{"compound": "beta-Ga₂O₃", "space_group": "C2/m", "system": "Br_O, charge +2, spin 1/2, on the O site with 3 Ga at a mean 1.91 Å, about C1 symmetry, nucleus: Br with 3 Ga at 2.48 to 2.64 Å and 2 O at 2.51 to 2.81 Å, part of the defect, 2.51 Å from the atom with the most spin", "method": "PBEsol on HSE06 geometries", "remark": "this charge is never the stable one", "CQ(⁷⁹Br) [MHz]": 191, "spin density integrated over the atom's Voronoi cell [electrons]": 0.254}